Simulation summary

## Ta3Pd2 in I4/mmm, +3% biaxial strain in the (100) plane
EAM (force field) results
energy difference ΔE with respect to the unstrained lattice: 11.49 meV/atom
average in-plane stress (tensile positive): 3.540 GPa